Calculated properties

r2SCAN+rVV10 run on hexagonal Ba2Au2AsP (space group P-6m2) finished: real permittivity ε′ at 633 nm = 14, imaginary permittivity ε″ at 633 nm = 10
r2SCAN meta-GGA run on hexagonal Y3FeIn3Ge2 (space group P-62m) finished: plasma frequency = 1.11 eV, RMS Fermi velocity = 1.83 ×10⁵ m/s, product of resistivity and mean free path = 84.4 ×10⁻¹⁶ Ω m², ω_p,min = 0.97 eV, maximum Drude plasma frequency = 1.36 eV, product of bulk resistivity and mean free path (ρ_0λ) along the optimal axis = 58.2 ×10⁻¹⁶ Ω m²
r2SCAN+rVV10 run on C24H16CuF6O4 (space group P-1) finished: saturation magnetization = 0.024 T
r2SCAN meta-GGA run on Ag2BiO3 (space group Pnna) finished: optical absorption per unit volume of a small spherical particle in water between 400 and 700 nm = 9.9 μm²/μm³, optical absorption per unit volume of a small spherical particle in water between 700 and 1350 nm = 9.4 μm²/μm³
r2SCAN meta-GGA run on orthorhombic TiNiRhPt (space group Pmmm) finished: imaginary part of the dielectric constant due to interband transitions at 3 eV = 28, imaginary part of the dielectric constant due to interband transitions at 5 eV = 6.3
r2SCAN meta-GGA run on orthorhombic TaCo6Al5 (space group Cmmm) finished: theoretical energy band gap = 0.00 eV
r2SCAN meta-GGA run on tetragonal Y2MgSn2 (space group P4/mbm) finished: V_zz at the Y nucleus = 2.77 ×10²¹ V/m², (V_xx − V_yy)/V_zz at the Y site = 0.89, V_zz at the Mg nucleus = -0.10 ×10²¹ V/m², (V_xx − V_yy)/V_zz at the Mg site = 0.00, Mg quadrupolar coupling magnitude = 0.459 MHz, highest NQR transition frequency for Mg = 0.138 MHz
r2SCAN meta-GGA run on SrCa2Cu6 (space group P6/mmm) finished: plasma frequency = 5.45 eV, RMS Fermi velocity = 7.73 ×10⁵ m/s, product of resistivity and mean free path = 13.4 ×10⁻¹⁶ Ω m², ω_p,min = 4.48 eV, maximum Drude plasma frequency = 5.87 eV, product of bulk resistivity and mean free path (ρ_0λ) along the optimal axis = 11.7 ×10⁻¹⁶ Ω m²